Simulation summary

monolayer WSe2 capped with amorphous HfO2, W atom (bonded to 5 Se at 2.47 to 2.52 Å; 2.9 Å from the defect's centre; 3.0 Å into the monolayer WSe2 from the other interface) at a Se vacancy with added 2 F (charge -1; spin moment 1 μB; 1.3 Å into the monolayer WSe2 from the interface) in a stack; PBEsol ΔSCF on HSE06+D3(BJ) geometries (remark: atoms' shifts narrowly missed their lab check; one small model of the interface); initial-state contribution to the W 4f core-level shift relative to the same atom without the defect: -0.47 eV; screening part of the defect-induced W 4f core-level shift (same atom, with vs. without the defect): 0.02 eV